Computed values

[r²SCAN] SiC [F-43m], 60° perfect dislocation, Burgers vector 1/2⟨110⟩, line along ⟨110⟩, glide plane (111), core structure: Si core: glide set, with a 5/7 ring and its core atoms paired along the line; C core: glide set, with a 5/7 ring and a single period, dipole array with cores 15 Å apart (remark: not checked against measurements): shortest Si-C bond length at the Si core = 1.81 Å, max. Si-C bond length, Si core = 2.15 Å, d_min(Si-Si) at the Si core = 2.22 Å, d_max(Si–Si) at the Si core = 2.42 Å